{"formula": "W3TaN4", "sg": "C2", "xc": "r2SCAN meta-GGA", "average bond length from W to its 6 closest atoms [Å]": 2.203, "average bond length from Ta to its 6 closest atoms [Å]": 2.190}